First-principles data

formula & space group & system & method & combined contribution of all boron atoms to the net spin magnetisation [electrons] & combined contribution of all carbon atoms to the net spin magnetisation [electrons] & combined contribution of all magnesium atoms to the net spin magnetisation [electrons] & combined contribution of all nitrogen atoms to the net spin magnetisation [electrons] \\
\hline
h-boron nitride & P6$_{3}$/mmc & $\mathrm{Mg_{B}}$–$\mathrm{C_{B}}$, q = +1, S = 1/2, approximately C1 symmetry, experimental lattice & PBEsol on HSE06 geometries & 0.05 & 0.00 & 0.01 & 0.94 \\